Computed values

Within r2SCAN+rVV10, trisilylamine adsorbed on fluorinated monoclinic ZrO2(-111), with 18.0 F per nm² (non-dissociative adsorption, θ = 0.75 nm⁻²) (remark: the surface is metastable, as it has a lower form; a bond of the surface opens) is found to have a shortest bond from adsorbate H to surface Zr of 2.18 Å, a largest change in Si-H bond length on adsorption of 0.035 Å and a largest change in Si-N bond length on adsorption of -0.030 Å.